compound  system  theory  length of the new Zr-O bond in the product [Å]
α-cristobalite SiO2(101) with 4.9 Q3 silanols (single Si-OH) per nm²  reaction O-ZrCl3* + H2O → O-ZrCl2(OH)* + HCl (co-reactant's ligand exchange; following O-H* + ZrCl4 → O-ZrCl3* + HCl; the grafted Zr is bonded to one O and one OH of the surface), 1.63 nm² cell  r2SCAN+rVV10  1.92